r²SCAN run on Ta₂WCu (space group P4/mmm) finished: ρλ along the worst axis = 10.4 ×10⁻¹⁶ Ω m²
r²SCAN run on SrRhZn2Ga (space group P4/mmm) finished: ρλ along the worst axis = 30.2 ×10⁻¹⁶ Ω m²
r²SCAN run on Mg₃Pd₃Zn₂ (space group Immm) finished: ρλ along the worst axis = 18.8 ×10⁻¹⁶ Ω m²
r²SCAN run on CaRu₂PN (space group Cmcm) finished: ρλ along the worst axis = 27.1 ×10⁻¹⁶ Ω m²
r²SCAN run on La₆Co₂Au (space group Immm) finished: ρλ along the worst axis = 33.9 ×10⁻¹⁶ Ω m²
r²SCAN run on Y3Mg2AgAu2In (space group Amm2) finished: ρλ along the worst axis = 32.4 ×10⁻¹⁶ Ω m²
r²SCAN run on TaCu (space group Pmmn) finished: ρλ along the worst axis = 23.2 ×10⁻¹⁶ Ω m²
r²SCAN run on Hf₂Ga (space group P6₃/mmc) finished: ρλ along the worst axis = 16.0 ×10⁻¹⁶ Ω m²